BaSrHf2O6 (Imm2), +1.12% shear strain between [100] and [010]; MACE-MPA-0 (machine-learned potential); strain-induced change in total energy 0.500 meV/atom; stress in shear 0.989 GPa
wurtzite CdSe (P6_3mc), +3% uniaxial deformation along [11-20], cell otherwise fixed; Stillinger-Weber (force field); strain-induced change in total energy 7.248 meV/atom; longitudinal stress in uniaxial tension (+) or compression (−) 2.741 GPa
ordered Ba0.5Sr0.5Zr0.5Ti0.5O3 (F-43m), ε_biax = +2% in the (001) plane, all other strains zero; MACE-MPA-0 (machine-learned potential); strain-induced change in total energy 12.28 meV/atom; mean in-plane stress (negative in compression) 6.739 GPa
ordered Sr0.5Ba0.5RuO3 (P4/mmm), ε_biax = -1.5% in the (001) plane, all other strains zero; MACE-MPA-0 (machine-learned potential); strain-induced change in total energy 6.983 meV/atom; mean in-plane stress (negative in compression) -5.988 GPa
Mg7Li (P-6m2), ε_biax = +1% in the (0001) plane, all other strains zero; MEAM (force field); strain-induced change in total energy 1.084 meV/atom; mean in-plane stress (negative in compression) 0.743 GPa
ordered Cd0.25Zn0.75S0.25Te0.75 (Pm), ε_biax = +2% in the (001) plane, all other strains zero; DFT-PBE (remark: doubtful); strain-induced change in total energy 6.201 meV/atom
ordered SrHf0.5Ti0.5O3 (P4/mmm), uniaxial strain ε = +0.5% along [100]; DFT-r2SCAN; strain-induced change in total energy 0.245 meV/atom; longitudinal stress in uniaxial tension (+) or compression (−) 1.375 GPa
ordered InP0.5As0.5 (P-4m2), +2.25% biaxial strain parallel to (001); PET-OMat-S (machine-learned potential); strain-induced change in total energy 6.416 meV/atom; mean in-plane stress (negative in compression) 1.599 GPa
ordered Ge0.125Si0.875 (R3m), +2% biaxial strain parallel to (0001); CHGNet 0.3.0 (machine-learned potential); strain-induced change in total energy 4.787 meV/atom; mean in-plane stress (negative in compression) 1.543 GPa
HfNiSi (F-43m), -2.25% biaxial strain in the (001) plane, other dimensions held; PET-OMat-S (machine-learned potential); strain-induced change in total energy 20.54 meV/atom; mean in-plane stress (negative in compression) -9.622 GPa
Re2K3OBr10 (I4/mmm), uniaxial strain ε = -3% along [001]; MACE-MPA-0 (machine-learned potential); strain-induced change in total energy 1.005 meV/atom; longitudinal stress in uniaxial tension (+) or compression (−) -0.291 GPa
In2SeS (P-6m2), +3% biaxial strain in the (0001) plane; vdW-DF-cx; strain-induced change in total energy 11.55 meV/atom; mean in-plane stress (negative in compression) 1.996 GPa
ordered PbZr0.5Ti0.5O3 (Amm2), ε_biax = -2.25% in the (001) plane, all other strains zero; MACE-MPA-0 (machine-learned potential); strain-induced change in total energy 12.69 meV/atom; mean in-plane stress (negative in compression) -6.349 GPa
SnS2 (Fd-3m), uniaxial strain ε = +0.8% along [111]; PET-OMat-S+D3(BJ) (machine-learned potential); strain-induced change in total energy 0.370 meV/atom; longitudinal stress in uniaxial tension (+) or compression (−) 0.677 GPa
VNbTaN3 (P-6), +1% biaxial strain parallel to (11-20); DFT-PBEsol; strain-induced change in total energy 3.666 meV/atom; mean in-plane stress (negative in compression) 5.722 GPa
ordered Sn0.5Ge0.5O2 (I4_1md), +1.5% biaxial strain parallel to (001); rigid-ion Morse (force field); strain-induced change in total energy 6.369 meV/atom; mean in-plane stress (negative in compression) 6.148 GPa
macedonite (TiPbO3), ε_biax = +2% in the (001) plane, all other strains zero; PET-OMat-S (machine-learned potential) (remark: doubtful: it relaxed to a cell whose proportions differ from the given one's by over 8%); strain-induced change in total energy 8.513 meV/atom; mean in-plane stress (negative in compression) 4.570 GPa
ordered ZnS0.75Se0.25 (P3m1), uniaxial strain ε = -1% along [0001]; Stillinger-Weber (force field); strain-induced change in total energy 0.607 meV/atom; longitudinal stress in uniaxial tension (+) or compression (−) -0.952 GPa
RuTiPb2O6 (Pmm2), -1.6% biaxial strain parallel to (001); MACE-MPA-0 (machine-learned potential); strain-induced change in total energy 4.078 meV/atom; mean in-plane stress (negative in compression) -3.269 GPa
ordered Zr0.5Ti0.5O2 (Cmmm), strained +1.5% in shear between [100] and [001]; DFT-PBE; strain-induced change in total energy 1.050 meV/atom; stress in shear 1.921 GPa
ordered Hg0.2Zn0.8S0.6Se0.4 (Cm), +1% biaxial strain parallel to (0001); Stillinger-Weber (force field); strain-induced change in total energy 1.522 meV/atom; mean in-plane stress (negative in compression) 1.150 GPa
Fe6Co6PtNi (P4mm), -0.5% biaxial strain in the (100) plane; EAM (force field); strain-induced change in total energy 0.225 meV/atom; mean in-plane stress (negative in compression) -0.626 GPa
cubic GaMo4Se8, -1.6% biaxial strain parallel to (001); PET-OMat-S (machine-learned potential); strain-induced change in total energy 4.949 meV/atom; mean in-plane stress (negative in compression) -2.469 GPa
ordered CdS0.5Se0.5 (P-4m2), +3% biaxial strain parallel to (001); DFT-r2SCAN; strain-induced change in total energy 6.107 meV/atom; mean in-plane stress (negative in compression) 1.202 GPa
Al3As2Sb (Imm2), -1% biaxial strain parallel to (001); DFT-PBEsol; strain-induced change in total energy 1.573 meV/atom; mean in-plane stress (negative in compression) -0.997 GPa
YSc4AlN6 (P4mm), +2% biaxial strain in the (001) plane, other dimensions held; MACE-MPA-0 (machine-learned potential); strain-induced change in total energy 11.77 meV/atom; mean in-plane stress (negative in compression) 7.648 GPa
CuAu-ordered InGaSb2 (P-4m2), +0.8% uniaxial strain along [100]; PET-OMat-S (machine-learned potential); strain-induced change in total energy 0.363 meV/atom; longitudinal stress in uniaxial tension (+) or compression (−) 0.440 GPa
wurtz-stannite SnCdLi2S4, ε_biax = +3.6% in the (001) plane, all other strains zero; DFT-r2SCAN; strain-induced change in total energy 16.09 meV/atom; mean in-plane stress (negative in compression) 2.880 GPa
Ga3B3N5As (P3m1), ε_biax = -2.4% in the (0001) plane, all other strains zero; PBE+D3(BJ); strain-induced change in total energy 17.18 meV/atom; mean in-plane stress (negative in compression) -11.76 GPa
2H-Au, -0.8% biaxial strain parallel to (11-20); PET-OMat-S (machine-learned potential); strain-induced change in total energy 0.304 meV/atom; mean in-plane stress (negative in compression) -0.352 GPa
VMnNP (Cc), ε_biax = +1.6% in the (001) plane, all other strains zero; DFT (LDA); strain-induced change in total energy 6.847 meV/atom; mean in-plane stress (negative in compression) 6.355 GPa
ZrAg2BaTe4 (Cmm2), uniaxial strain ε = +3% along [100]; DFT-PBEsol; strain-induced change in total energy 1.927 meV/atom; longitudinal stress in uniaxial tension (+) or compression (−) 0.624 GPa